| Compound | Symmetry | Theory | Result |
|---|---|---|---|
| C10H10CuN4O6 | P2_1/c | r²SCAN+rVV10 | theoretical band gap 1.70 eV |
| K3Rb5H8 | R-3m | r²SCAN+rVV10 | nearest neighbours (K–H) 2.86 Å; nearest neighbours (Rb–H) 2.91 Å |
| Ti3Ho2Si4 | P4_12_12 | DFT-r2SCAN | shear modulus 86.0 GPa; Young's modulus 208 GPa; Poisson ratio 0.21; density 6.11 g/cm³; hydrostatic bulk modulus 121 GPa; universal anisotropy index 0.12 |
| Y3Rh2Sn3 | P-62m | DFT-r2SCAN | states at Fermi level with spin-orbit coupling 0.54 per eV per atom |
| Cu10ScY | Pmmm | DFT-r2SCAN | elastic constant (C11) 225 GPa; elastic constant (C12) 93.2 GPa; elastic constant (C13) 92.0 GPa; elastic constant (C22) 190 GPa; elastic constant (C23) 91.2 GPa; elastic constant (C33) 190 GPa |
| Zr6ON2 | Pnnm | DFT-r2SCAN | reflectance (450 nm) 44 %; reflectance (550 nm) 45 %; reflectance (633 nm) 48 %; reflectance (650 nm) 48 % |
| In3Ca4Si | Pmm2 | DFT-r2SCAN | elastic constant (C44) 15.4 GPa; elastic constant (C55) 33.9 GPa; elastic constant (C66) 38.0 GPa |
| Ru3NiY2 | R-3m | DFT-r2SCAN | formation energy -0.34 eV per atom |
| LuSi | Cmcm | DFT-r2SCAN | absorption of a small sphere in water (400 to 700 nm) 12 μm²/μm³; absorption of a small sphere in water (700 to 1350 nm) 7.5 μm²/μm³ |
| AgAlSiSe4 | I-4 | r²SCAN+rVV10 | mean Bader basin volume (Ag) 22.4 Å³; mean Bader basin volume (Al) 6.4 Å³; mean Bader basin volume (Si) 8.7 Å³; mean Bader basin volume (Se) 34.3 Å³ |
| Na3Nd(BO3)2 | P21/c | DFT-r2SCAN | electron mass (at 7° from the normal to the ab plane) 0.53 m_e; electron mass (at 7° from a) 0.56 m_e; electron mass (along b) 0.59 m_e |
| RuNiBaAs2 | I-4m2 | DFT-r2SCAN | bulk modulus 73 GPa |
| ScPaGeO6 | P-31c | DFT-r2SCAN | formation energy -3.13 eV per atom |
| FeNi2Si | P4/mmm | DFT-r2SCAN | interband ε2 (3 eV) 13; interband ε2 (5 eV) 8.2 |
| Zn4KAs2P | P4/mmm | DFT-r2SCAN | field gradient Vzz (K) -0.25 ×10²¹ V/m²; field gradient's asymmetry (K) 0.00; quadrupole coupling size (K) 0.360 MHz; highest NQR line (K) 0.180 MHz; field gradient Vzz (Zn) -4.89 ×10²¹ V/m²; field gradient's asymmetry (Zn) 0.55 |
| TiTaCo2 | P4/mmm | DFT-r2SCAN | mean spins with what they induce (Co) 1.41 μB |
| RhCaSi2 | Pnma | DFT-r2SCAN | states at the Fermi level 0.45 per eV per atom |
| denningite-type MnTe2O5 | - | r²SCAN+U | electrons per atom (filled shells, O 2p) 5.0; band centre from the valence band top (filled shells, O 2p) -3.94 eV |
| RuFe8Mo3 | P3m1 | DFT-r2SCAN | nearest neighbours (Fe–Fe) 2.35 Å; nearest neighbours (Fe–Ru) 2.75 Å; nearest neighbours (Mo–Fe) 2.78 Å |
| Au2LaO4 | I4_1/a | DFT-r2SCAN | volume 14.1 Å³ per atom |
| IrAlScO6 | P-31c | DFT-r2SCAN | quadrupole coupling size (Al) 1.24 MHz; highest NQR line (Al) 0.366 MHz; field gradient Vzz (O) 6.88 ×10²¹ V/m²; field gradient's asymmetry (O) 0.18; quadrupole coupling size (O) 4.26 MHz; highest NQR line (O) 1.27 MHz |
| CrV4Se8 | F-43m | DFT-r2SCAN | magnetisation 0.42 T; spin polarisation at Fermi level 100 % |
| PdY2Si3 | Fmmm | DFT-r2SCAN | field gradient Vzz (Pd) 6.58 ×10²¹ V/m²; field gradient's asymmetry (Pd) 0.02; quadrupole coupling size (Pd) 105 MHz; highest NQR line (Pd) 31.5 MHz |
| Sc6CoAl2 | P-62m | DFT-r2SCAN | colour CIELAB (L*) 74; colour CIELAB (a*) 3; colour CIELAB (b*) 1; colour CIELAB (C*) 3 |